{"compound": "Sc5Te3", "space_group": "P63/mcm", "system": "Mo substituting for Sc (5-fold site), 1 in 20", "method": "r2SCAN+SOC", "mean density of states in a window of roughly ±0.4 eV centred on E_F [states/eV per atom]": 0.810}
{"compound": "B5N3P2", "space_group": "R3m, rhombohedral", "system": "neutral P-on-N antisite (site 1 of 3), 40-atom cell, from the pure elements", "method": "HSE", "remark": "doubtful: it includes the strain energy of another functional's geometry", "ΔE_f [eV]": 1.1}
{"compound": "MgS3Sr2", "space_group": "P-3m1, trigonal", "system": "neutral Mg vacancy, 24-atom cell", "method": "HSE", "computed largest spacing between adjacent energy levels near the Fermi level [eV]": 2.986, "computed energy of the lowest unoccupied state relative to the highest occupied state [eV]": 0.000, "total spin moment per cell [Bohr magnetons]": 2, "largest on-site spin moment [Bohr magnetons]": 0.268}
{"compound": "Ru4PdSi5", "space_group": "P4/mmm", "system": "(110) surface, 6.2 Å film", "method": "HSE", "remark": "doubtful: it includes the strain energy of another functional's geometry", "E_surf [J m⁻²]": 1.6}
{"compound": "Hf4O", "space_group": "Pm-3m, cubic", "system": "neutral O vacancy, 40-atom cell", "method": "vdW-DF3-opt1", "mean density of states in a window of roughly ±0.4 eV centred on E_F [states/eV per atom]": 0.844}
{"compound": "Sc3GeS2", "space_group": "Immm", "system": "(001) surface, 5.6 Å film", "method": "r2SCAN+SOC", "remark": "doubtful: it includes the strain energy of another functional's geometry", "E_surf [J m⁻²]": 1.2}
{"compound": "In2MgSe2Te2", "space_group": "C2, monoclinic", "method": "LDA", "ΔE_f [eV per atom]": -0.6}
{"compound": "ordered K0.5Li0.5CuCl2 (001)", "space_group": "I222, orthorhombic", "system": "8.0 Å film", "method": "r²SCAN", "E_surf [J m⁻²]": 0.1}
{"compound": "AuC2SiV4", "space_group": "P-6m2, hexagonal", "system": "neutral vanadium-on-Au antisite, 32-atom cell, from the pure elements", "method": "optB88-vdW", "remark": "doubtful: it includes the strain energy of another functional's geometry", "ΔE_f [eV]": 0.2}
{"compound": "monoclinic CoSb2", "space_group": "P21/c", "experimental value": "band gap = 0.17 eV (thermal gap)", "method": "r²SCAN", "computed band-gap energy [eV]": 0.0}
{"compound": "Al2As3Ga3N2 (11-20)", "space_group": "R3m, rhombohedral", "system": "3.7 Å film", "method": "GGA-PBEsol", "mean nearest-neighbor separation [Å]": 2.113, "film thickness measured between the outermost atomic centers [Å]": 2.857, "minimum distance between any two atoms [Å]": 1.807}
{"compound": "double perovskite Ba2LuO6Sb", "system": "neutral interstitial He, 40-atom cell, from the pure elements", "method": "HSE", "remark": "doubtful: it includes the strain energy of another functional's geometry", "ΔE_f [eV]": 1.6}